First-principles data

We ran r2SCAN meta-GGA on Pt2ZnIn in P4/mmm and found that its width of the energy range where the principal components of Re ε differ in sign is 0.00 eV and its average interband contribution to Im(ε) in the 800–2500 nm range is 23. We ran r2SCAN meta-GGA on Ga₅Au₅Ba₂ in Amm2, no. 38 and found that its width of the energy range where the principal components of Re ε differ in sign is 0.00 eV and its average interband contribution to Im(ε) in the 800–2500 nm range is 40. When La₆As₃TeSe₂ in C2/m, no. 12 is calculated with r²SCAN+rVV10, the width of the energy range where the principal components of Re ε differ in sign is 0.00 eV and the average interband contribution to Im(ε) in the 800–2500 nm range is 1.8. We ran r2SCAN meta-GGA on In₃Pd₄Ba₂Sb in P4̄m2, no. 115 and found that its width of the energy range where the principal components of Re ε differ in sign is 0.00 eV and its average interband contribution to Im(ε) in the 800–2500 nm range is 36. When ZrCu2Ge2 in I4/mmm is calculated with r2SCAN meta-GGA, the width of the energy range where the principal components of Re ε differ in sign is 0.00 eV and the average interband contribution to Im(ε) in the 800–2500 nm range is 37. We ran r2SCAN meta-GGA on Pt₃NbMg₂ in P4/mmm, no. 123 and found that its width of the energy range where the principal components of Re ε differ in sign is 0.00 eV and its average interband contribution to Im(ε) in the 800–2500 nm range is 39. When Sn₄Au₄Sr₃ in Immm, no. 71 is calculated with r2SCAN meta-GGA, the width of the energy range where the principal components of Re ε differ in sign is 0.00 eV and the average interband contribution to Im(ε) in the 800–2500 nm range is 31. We ran r2SCAN meta-GGA on ZnFeTi₆ in I4/mmm, no. 139 and found that its width of the energy range where the principal components of Re ε differ in sign is 0.00 eV and its average interband contribution to Im(ε) in the 800–2500 nm range is 46.